Simulation summary

formula & space group & case & theory & remark & result & experiment \\
\hline
orthorhombic ordered W0.75Mo0.25Se2 & Pmm2 & +0.75% biaxial strain in the (010) plane & PBE+D3(BJ) & - & hole effective mass (harmonic mean over directions) 0.820 mₑ; strain energy E_s 1.419 meV/atom; average in-plane normal stress (+ tensile, − compressive) 1.684 GPa & - \\
tetragonal ordered Ba0.5Sr0.5Hf0.5Ti0.5O3 & P4/nmm & -2.25% biaxial strain in the (001) plane, other dimensions held & r2SCAN meta-GGA & doubtful & hole effective mass (harmonic mean over directions) 1.335 mₑ & - \\
tetragonal ordered Hf0.5Zr0.25Ti0.25S2 & P-42m & at 2.5 GPa & DFT-LDA & doubtful & hole effective mass (harmonic mean over directions) 0.731 mₑ & - \\
tetragonal SrPbSn2O6 & I-42m & - & DFT (PBE) & - & hole effective mass (harmonic mean over directions) 1.291 mₑ & - \\
monoclinic Sc2In3AlN6 & Cm & -2.4% biaxial strain in the (001) plane & DFT (PBE) & - & hole effective mass (harmonic mean over directions) 0.539 mₑ; strain energy E_s 14.72 meV/atom; average in-plane normal stress (+ tensile, − compressive) -8.383 GPa & - \\
rhombohedral ordered Na0.5Li0.5NbO3 & R3 & -0.8% biaxial strain in the (11-20) plane & DFT (PBE) & - & hole effective mass (harmonic mean over directions) 3.259 mₑ; strain energy E_s 0.992 meV/atom; average in-plane normal stress (+ tensile, − compressive) -1.544 GPa & - \\
Ti2N2O & Cmc21 & - & mBJ & doubtful & hole effective mass (harmonic mean over directions) 2.463 mₑ & - \\
monoclinic Si2GeO6 & C2 & -2% biaxial strain in the (001) plane & DFT (PBE) & doubtful & hole effective mass (harmonic mean over directions) 3.944 mₑ & - \\
cubic Sr3PCl3 & Pm-3m & - & PBE+D3 & - & hole effective mass (harmonic mean over directions) 0.405 mₑ & - \\
KMgF3 fluoroperovskite & - & - & RPBE & doubtful & hole effective mass (harmonic mean over directions) 2.916 mₑ & - \\
trigonal SnPBr & P3m1 & - & r2SCAN+D3(BJ) & - & hole effective mass (harmonic mean over directions) 0.619 mₑ & - \\
tetragonal NbAsO5 & P4/nmm & +2% uniaxial strain along [110], other dimensions held & DFT (PBE) & doubtful & hole effective mass (harmonic mean over directions) 2.109 mₑ & - \\
cubic ordered Sn0.25Si0.75C & P-43m & +1% biaxial strain in the (111) plane & DFT (PBE) & - & hole effective mass (harmonic mean over directions) 0.630 mₑ; strain energy E_s 3.320 meV/atom; average in-plane normal stress (+ tensile, − compressive) 4.600 GPa & - \\
rutile TiO2 & P42/mnm & +3% shear strain between [001] and [100] & DFT (PBEsol) & - & hole effective mass (harmonic mean over directions) 3.011 mₑ; strain energy E_s 3.461 meV/atom; shear stress τ 3.573 GPa & unstrained TiO2 (anatase, I41/amd): hole mass = 0.8 m_e \\
Al2InGa3N6 & P31m & - & DFT (PBEsol) & - & hole effective mass (harmonic mean over directions) 0.492 mₑ & - \\
rhombohedral Al4C3 & R-3m & -1.5% biaxial strain in the (0001) plane & r2SCAN meta-GGA & - & hole effective mass (harmonic mean over directions) 0.769 mₑ; strain energy E_s 7.894 meV/atom; average in-plane normal stress (+ tensile, − compressive) -7.347 GPa & - \\